According to DFT (r2SCAN), a (1 1 0) slab of Al2 Co1 Fe1 (Fm-3m, No. 225) (film thickness 10.0 Å) has an average DOS within approximately ±0.2 eV of the Fermi level of 0.497 states/eV per atom, a spin polarisation of the electronic states near the Fermi level of -36.12 % and a maximum local spin moment of 2.574 Bohr magnetons.

At the DFT (LDA) level, a film, in (110) orientation, of Co1 Ir2 Zn1 (with a thickness of about 8 Å) shows an average DOS within approximately ±0.2 eV of the Fermi level of 1.304 states/eV per atom, a spin polarisation of the electronic states near the Fermi level of -22.93 % and a maximum local spin moment of 1.300 Bohr magnetons.

At the optB88-vdW level, the (110) surface of BaGa2Ge2 (Cmcm) (12.2 Å film) shows an average DOS within approximately ±0.2 eV of the Fermi level of 0.259 states/eV per atom.

According to DFT (LDA), a 2D sheet of Ge1 Sn1 Te3 (P-31m, No. 162) (2-layer slab) has an average DOS within approximately ±0.2 eV of the Fermi level of 0.357 states/eV per atom.